Computed values

At the a mean-field microkinetic model on r²SCAN+rVV10//rev-vdW-DF2 (worse than guessing on published processes) level, thermal ALD of Rh on Rh(111) from RhH(PF3)4, then O2, then CH3OH (doses: 10 Pa for 2 s then 100 Pa for 10 s then 100 Pa for 10 s, with 5 s purges) (remark: this model missed its lab check; the slab's lower magnetic state isn't used; unlimited, CVD-like growth from an endless supply of gas, with solid C favoured; the precursor alone deposits more if its residues can form a compound) shows a net Rh growth per cycle (200 °C) of 32 atoms/nm².